Simulation summary

r²SCAN on HSE06 geometries run on diamond cubic Si [Fd3̄m], Mg_Si defect, charge 0, spin 1, about C3v symmetry, nucleus: Si with 4 Si at 2.34 to 2.36 Å, 3.69 Å from the atom with the most spin, mean of 3 alike (remark: the isotropic part lacks core polarization) finished: A_iso(²⁹Si) = -7.03 MHz, ²⁹Si dipolar hyperfine coupling T (A∥ = a_iso + 2T) = -1.92 MHz